First-principles data

When Pd5PtB4 [C2] is calculated with r2SCAN+rVV10 (remark: doubtful: it includes the strain energy of another functional's geometry), the energy of mixing from Pt3B2 and Pd3B2 in the R-3c structure is -11.36 meV/atom.